{"formula": "Ba3YN3", "sg": "Cmc21", "xc": "r2SCAN+rVV10", "theoretical density [g/cm^3]": 5.65, "formation energy ΔEcp relative to the most competing phases [meV per atom]": 79, "crystal binding energy relative to isolated atoms [eV per atom]": 4.62}
{"formula": "ZrY₂GeSe₆", "sg": "#13", "xc": "r2SCAN+rVV10", "theoretical density [g/cm^3]": 4.93, "formation energy ΔEcp relative to the most competing phases [meV per atom]": 25, "crystal binding energy relative to isolated atoms [eV per atom]": 5.08}
{"formula": "Hf5Fe2Cu", "sg": "P4/mmm", "xc": "r²SCAN", "theoretical density [g/cm^3]": 12.57, "formation energy ΔEcp relative to the most competing phases [meV per atom]": 77, "crystal binding energy relative to isolated atoms [eV per atom]": 5.71, "total DOS at the Fermi energy [per eV per atom]": 0.75}
{"formula": "IrTiGaO₅", "sg": "#9", "xc": "r2SCAN+U", "theoretical density [g/cm^3]": 7.67}
{"formula": "ZnHgF₄", "sg": "#15", "xc": "r²SCAN", "theoretical density [g/cm^3]": 7.29, "formation energy ΔEcp relative to the most competing phases [meV per atom]": 22, "crystal binding energy relative to isolated atoms [eV per atom]": 2.96}
{"formula": "SnCu₆Ni", "sg": "#129", "xc": "r²SCAN", "theoretical density [g/cm^3]": 9.30, "formation energy ΔEcp relative to the most competing phases [meV per atom]": 59, "crystal binding energy relative to isolated atoms [eV per atom]": 3.90, "total DOS at the Fermi energy [per eV per atom]": 0.42}
{"formula": "Al₃CuCo₂", "sg": "#123", "xc": "r²SCAN", "theoretical density [g/cm^3]": 6.10, "formation energy ΔEcp relative to the most competing phases [meV per atom]": 7, "crystal binding energy relative to isolated atoms [eV per atom]": 4.46, "total DOS at the Fermi energy [per eV per atom]": 0.24}
{"formula": "S", "sg": "#4", "xc": "rev-vdW-DF2", "theoretical density [g/cm^3]": 1.94, "lab value": "density = 2.002 g/cm³ (β, from unit cell)"}
{"formula": "NaPdZn", "sg": "Amm2", "xc": "r²SCAN", "theoretical density [g/cm^3]": 5.03, "crystal binding energy relative to isolated atoms [eV per atom]": 2.54, "total DOS at the Fermi energy [per eV per atom]": 0.297}
{"formula": "Hf₂ScMnO₅N", "sg": "#157", "xc": "r2SCAN+U", "theoretical density [g/cm^3]": 7.43, "formation energy ΔEcp relative to the most competing phases [meV per atom]": 187, "total DOS at the Fermi energy [per eV per atom]": 0.15}
{"formula": "TaCu₂O₃", "sg": "#162", "xc": "r²SCAN", "theoretical density [g/cm^3]": 7.37, "formation energy ΔEcp relative to the most competing phases [meV per atom]": 267, "crystal binding energy relative to isolated atoms [eV per atom]": 5.71, "total DOS at the Fermi energy [per eV per atom]": 0.25}
{"formula": "MnBaGe", "sg": "#129", "xc": "r²SCAN", "theoretical density [g/cm^3]": 5.44, "formation energy ΔEcp relative to the most competing phases [meV per atom]": -52, "crystal binding energy relative to isolated atoms [eV per atom]": 3.59, "total DOS at the Fermi energy [per eV per atom]": 0.10}
{"formula": "Be3Bi2P4", "sg": "Pna21", "xc": "r2SCAN+rVV10", "theoretical density [g/cm^3]": 5.28, "formation energy ΔEcp relative to the most competing phases [meV per atom]": 247, "crystal binding energy relative to isolated atoms [eV per atom]": 3.48}
{"formula": "LaNbS4", "sg": "Pnna", "xc": "r2SCAN+rVV10", "theoretical density [g/cm^3]": 4.27, "formation energy ΔEcp relative to the most competing phases [meV per atom]": 61, "crystal binding energy relative to isolated atoms [eV per atom]": 5.53}
{"formula": "LuNiGe3", "sg": "Cmmm", "xc": "r²SCAN", "theoretical density [g/cm^3]": 8.63, "formation energy ΔEcp relative to the most competing phases [meV per atom]": 3, "crystal binding energy relative to isolated atoms [eV per atom]": 4.64, "total DOS at the Fermi energy [per eV per atom]": 0.25}
{"formula": "Sr2MoO5", "sg": "C2/m", "xc": "r²SCAN", "theoretical density [g/cm^3]": 5.42, "crystal binding energy relative to isolated atoms [eV per atom]": 5.76}
{"formula": "KBa2Be2(BC4O12)(CO3)2", "sg": "I-42d", "xc": "HSE06", "theoretical density [g/cm^3]": 3.06, "formation energy ΔEcp relative to the most competing phases [meV per atom]": 26}
{"formula": "InCr₂Nb₃", "sg": "#51", "xc": "r²SCAN", "theoretical density [g/cm^3]": 8.18, "formation energy ΔEcp relative to the most competing phases [meV per atom]": 94, "crystal binding energy relative to isolated atoms [eV per atom]": 4.74, "total DOS at the Fermi energy [per eV per atom]": 0.59}
{"formula": "TlCu3O4", "sg": "Fm-3m", "xc": "r2SCAN+U", "theoretical density [g/cm^3]": 7.58, "formation energy ΔEcp relative to the most competing phases [meV per atom]": 107}
{"formula": "RuTiZnLiO₆", "sg": "#146", "xc": "r2SCAN+U", "theoretical density [g/cm^3]": 5.22, "formation energy ΔEcp relative to the most competing phases [meV per atom]": 46}
{"formula": "MoLa₂O₅", "sg": "#62", "xc": "r²SCAN", "theoretical density [g/cm^3]": 5.87, "formation energy ΔEcp relative to the most competing phases [meV per atom]": 109, "crystal binding energy relative to isolated atoms [eV per atom]": 6.54}
{"formula": "BePd", "sg": "#198", "xc": "r²SCAN", "theoretical density [g/cm^3]": 8.33, "formation energy ΔEcp relative to the most competing phases [meV per atom]": 121, "crystal binding energy relative to isolated atoms [eV per atom]": 4.40, "total DOS at the Fermi energy [per eV per atom]": 0.31, "lab value": "BePd (Pm-3m): density = 8.54 g/cm³ (X-ray density)"}
{"formula": "GaPtSc", "sg": "#62", "xc": "r²SCAN", "theoretical density [g/cm^3]": 9.93, "formation energy ΔEcp relative to the most competing phases [meV per atom]": -67, "crystal binding energy relative to isolated atoms [eV per atom]": 5.33, "total DOS at the Fermi energy [per eV per atom]": 0.43}
{"formula": "Mo₃TiB₈", "sg": "#6", "xc": "r²SCAN", "theoretical density [g/cm^3]": 6.65, "formation energy ΔEcp relative to the most competing phases [meV per atom]": 53, "crystal binding energy relative to isolated atoms [eV per atom]": 6.49, "total DOS at the Fermi energy [per eV per atom]": 0.31}